Calculated properties

r2SCAN-D4/SMD//B3LYP-D4 with no outer waters gives the aqueous half-reaction [SbOF(OH)4]²⁻ + 2 H⁺ + 2 e⁻ ⇌ [SbF(OH)4]²⁻ + H2O (remark: the same calculation in ωB97M-V/SMD missed its lab check; the method's mean absolute error on like measurements is 0.26 V) a standard redox potential (vs. SHE) of 0.24 V. r2SCAN-D4/SMD//B3LYP-D4 with 12 explicit outer waters gives the aqueous half-reaction [Co(NH3)3(H2O)3]³⁺ + e⁻ ⇌ [Co(NH3)3(H2O)3]²⁺ (remark: the method's mean absolute error on like measurements is 0.30 V; a species may have a lower form) a standard redox potential (vs. SHE) of 0.40 V. LC-ωPBE-D3(BJ)/SMD//B3LYP-D4 with no outer waters and a literature proton hydration energy gives the aqueous half-reaction [MoOF2(OH)2]⁻ + H2O + e⁻ ⇌ [MoF2(OH)4]²⁻ (remark: the same calculation in ωB97M-V/SMD missed its lab check; the method's mean absolute error on like measurements is 0.44 V) a standard redox potential (vs. SHE) of -1.23 V. ωB97M-V/SMD//B3LYP-D4 with 12 explicit outer waters gives the aqueous half-reaction [VOF3(H2O)2] + H⁺ + e⁻ ⇌ [VF3(OH)(H2O)2] (remark: the method's mean absolute error on like measurements is 0.19 V; a species often fell apart among outer waters) a standard redox potential (vs. SHE) of 0.95 V. LC-ωPBE-D3(BJ)/SMD//B3LYP-D4 with no outer waters gives the aqueous half-reaction [CrO2F3(OH)]²⁻ + 3 H⁺ + 3 e⁻ ⇌ [CrF3(OH)2(H2O)]²⁻ (remark: the same calculation in ωB97M-V/SMD missed its lab check; the method's mean absolute error on like measurements is 0.44 V) a standard redox potential (vs. SHE) of 1.74 V. ωB97M-V/SMD//B3LYP-D4 with 12 explicit outer waters predicts that the aqueous half-reaction [Co(C6H5O7)(H2O)3] + e⁻ ⇌ [Co(C6H5O7)(H2O)3]⁻ (ligand, in any protonation state: citrate) (remark: the method's mean absolute error on like measurements is 0.19 V) has a standard redox potential (vs. SHE) of 1.20 V. ωB97M-V/C-PCM//B3LYP-D4 with no outer waters and a literature proton hydration energy predicts that the aqueous half-reaction [MoOF4(H2O)] + e⁻ ⇌ [MoOF4(H2O)]⁻ (remark: the same calculation in ωB97M-V/SMD missed its lab check) has a standard redox potential (vs. SHE) of 1.29 V. PBE0-D3(BJ)/SMD//B3LYP-D4 with no outer waters and a literature proton hydration energy predicts that the aqueous half-reaction [MnO4]⁻ + e⁻ ⇌ [MnO4]²⁻ (remark: the same calculation in ωB97M-V/SMD missed its lab check; the method's mean absolute error on like measurements is 0.38 V) has a standard redox potential (vs. SHE) of 0.70 V. DLPNO-CCSD(T)/CBS//B3LYP-D4 plus ωB97M-V/SMD solvation with no outer waters gives the reduction [SbCl(OH)5]⁻ + 2 H⁺ + 2 e⁻ → [SbCl(OH)3]⁻ + 2 H2O in aqueous solution (remark: the same calculation in ωB97M-V/SMD missed its lab check; the method's mean absolute error on like measurements is 0.29 V) a standard redox potential (vs. SHE) of 0.61 V. LC-ωPBE-D3(BJ)/SMD//B3LYP-D4 with no outer waters and a literature proton hydration energy gives the aqueous half-reaction [MoOF5(OH)]²⁻ + e⁻ ⇌ [MoOF5(OH)]³⁻ (remark: the same calculation in ωB97M-V/SMD missed its lab check; the method's mean absolute error on like measurements is 0.44 V) a standard redox potential (vs. SHE) of -0.93 V. LC-ωPBE-D3(BJ)/SMD//B3LYP-D4 with no outer waters and a literature proton hydration energy predicts that the aqueous half-reaction [Cu(C4H5NO4)(H2O)3] + e⁻ ⇌ [Cu(C4H5NO4)(H2O)]⁻ + 2 H2O (ligand, in any protonation state: iminodiacetate) (remark: the same calculation in ωB97M-V/SMD missed its lab check; the method's mean absolute error on like measurements is 0.44 V) has a standard redox potential (vs. SHE) of -0.19 V. ωB97M-V/SMD//B3LYP-D4 with 12 explicit outer waters predicts that the aqueous half-reaction [WO4]²⁻ + 2 H2O + H⁺ + e⁻ ⇌ [WO(OH)5]²⁻ (remark: the method's mean absolute error on like measurements is 0.19 V) has a standard redox potential (vs. SHE) of -0.81 V. LC-ωPBE-D3(BJ)/SMD//B3LYP-D4 with no outer waters and a literature proton hydration energy gives the aqueous half-reaction [Cu(C3H3NS)(H2O)5]²⁺ + e⁻ ⇌ [Cu(C3H3NS)(H2O)3]⁺ + 2 H2O (ligand, in any protonation state: thiazole) (remark: the same calculation in ωB97M-V/SMD missed its lab check; the method's mean absolute error on like measurements is 0.44 V) a standard redox potential (vs. SHE) of 0.80 V. ωB97M-V/SMD//B3LYP-D4 with 12 explicit outer waters gives the half-reaction [FeF2(H2O)4]⁺(aq) + e⁻ → [FeF2(H2O)4](aq) (remark: the method's mean absolute error on like measurements is 0.19 V) a standard redox potential (vs. SHE) of 0.73 V. PBE0-D3(BJ)/SMD//B3LYP-D4 with 12 explicit outer waters predicts that the aqueous half-reaction [MoO2F2(OH)(H2O)]⁻ + H⁺ + e⁻ ⇌ [MoOF2(OH)2]⁻ + H2O (remark: the method's mean absolute error on like measurements is 0.19 V) has a standard redox potential (vs. SHE) of 0.38 V. PBE0-D3(BJ)/SMD//B3LYP-D4 with 12 explicit outer waters gives the aqueous half-reaction [Pd(OH)4(H2O)2] + 2 H⁺ + 2 e⁻ ⇌ [Pd(OH)2(H2O)2] + 2 H2O (remark: the method's mean absolute error on like measurements is 0.19 V) a standard redox potential (vs. SHE) of 1.53 V.